First-principles data

compound & space group & case & theory & remark & maximum zone-center phonon frequency (no LO-TO splitting) [cm^-1] \\
\hline
monoclinic NaICl2 & C2/c, monoclinic & -1% biaxial strain in the (001) plane & HSE06 & without LO-TO splitting & 272 \\
Cd3Sn & Pm-3m & - & HSE06 & without LO-TO splitting & 111 \\
bismuthinite (bismuth trisulfide) & Pnma, orthorhombic & -0.8% uniaxial strain along [001] & rVV10 & without LO-TO splitting & 279 \\
tetragonal magnesium ditantalate & P42/mnm, tetragonal & +1.6% uniaxial strain along [110] & r2SCAN & without LO-TO splitting & 880 \\
orthorhombic Ca3SiO & Imma, orthorhombic & +2% biaxial strain in the (001) plane, other dimensions held & PET-MAD-S 1.6 (machine-learned potential) & without LO-TO splitting & 379 \\
rhombohedral titanium(IV) selenide & R3m, rhombohedral & - & LDA & without LO-TO splitting & 309 \\
orthorhombic Sn3SrSe4 & Cmmm, orthorhombic & - & PBEsol & without LO-TO splitting & 153 \\
tetragonal CuAgTiHf & P4mm, tetragonal & - & PBEsol & without LO-TO splitting & 251 \\
monoclinic PtHf2Se3Te3 & Cm, monoclinic & -3% uniaxial strain along [010], other dimensions held & rVV10 & without LO-TO splitting & 210 \\
tetragonal CuCaTeF & P4/nmm, tetragonal & - & PBEsol & without LO-TO splitting & 287 \\
monoclinic SnIn2I4 & C2/m, monoclinic & - & PBEsol & without LO-TO splitting & 114 \\
orthorhombic VW3CN & Imm2, orthorhombic & +3% biaxial strain in the (010) plane & PET-MAD-S 1.6 (machine-learned potential) & without LO-TO splitting & 684 \\
FeAu2Sb & I4/mmm & - & SevenNet-l3i5 (machine-learned potential) & not the ground state; doubtful: it relaxed to a cell whose proportions differ from the given one's by over 8%; without LO-TO splitting & 150 \\
orthorhombic zirconium(IV) selenide & Pnma, orthorhombic & - & PBEsol & without LO-TO splitting & 256 \\
monoclinic GaIn5As2Sb4 & C2, monoclinic & - & PET-OMAD-S (machine-learned potential) & without LO-TO splitting & 214 \\
tetragonal SbSO & I4/mmm, tetragonal & - & r2SCAN & without LO-TO splitting & 522 \\
In3AlSb4 & Pm & - & MACE-MPA-0 (machine-learned potential) & without LO-TO splitting & 287 \\
orthorhombic silicon ditelluride & Ibam, orthorhombic & - & vdW-DF-cx & without LO-TO splitting & 393 \\
tetragonal Mn2ScSi2 & I4/mmm, tetragonal & on the lattice of DyMn2Si2 & r2SCAN & doubtful; without LO-TO splitting & 377 \\
In5As4Sb & I-4 & +2.4% shear strain between [001] and [110] & r2SCAN & without LO-TO splitting & 220 \\
triclinic LiYNa2I5Br & P1, triclinic & - & HSE06 & without LO-TO splitting & 215 \\
tetragonal Cd2AsI & I-42d, tetragonal & at 2 GPa & HSE06 & without LO-TO splitting & 259 \\
MnBeZn2O4 & I-42m & -1.6% uniaxial strain along [110] & PBEsol & without LO-TO splitting & 669 \\
cubic Ru2TiHf & Fm-3m, cubic & - & PBEsol & without LO-TO splitting & 235 \\